First-principles data

compound, symmetry, theory, result
SrMg2TcN4, Pmn21, r2SCAN shifted to the HSE06 gap, long-wavelength limit of the optical refractive index n_∞ 2.54; optical permittivity ε_opt 6.48; refractive index at a wavelength of 589 nm 2.06; optical birefringence (λ → ∞) 0.099; optical anisotropy Δn (589 nm) 0.383; photon energy at which the direct absorption coefficient reaches 1 μm⁻¹ 1.40 eV
V2O3F3, P1, r2SCAN+U shifted to the HSE06 gap, long-wavelength limit of the optical refractive index n_∞ 2.08; optical permittivity ε_opt 4.33; refractive index at a wavelength of 589 nm 2.24; optical birefringence (λ → ∞) 0.422; optical anisotropy Δn (589 nm) 0.520; ν_d 6.0
F₆LiRbSe, "P312, No. 149", r2SCAN shifted to the HSE06 gap, long-wavelength limit of the optical refractive index n_∞ 1.56; optical permittivity ε_opt 2.44; refractive index at a wavelength of 589 nm 1.59; optical birefringence (λ → ∞) 0.006; optical anisotropy Δn (589 nm) 0.006; ν_d 31
CaMoN₃, "C2/m, No. 12", r2SCAN shifted to the HSE06 gap, long-wavelength limit of the optical refractive index n_∞ 2.91; optical permittivity ε_opt 8.47; refractive index at a wavelength of 589 nm 2.82; optical birefringence (λ → ∞) 0.772; optical anisotropy Δn (589 nm) 0.664; photon energy at which the direct absorption coefficient reaches 1 μm⁻¹ 1.76 eV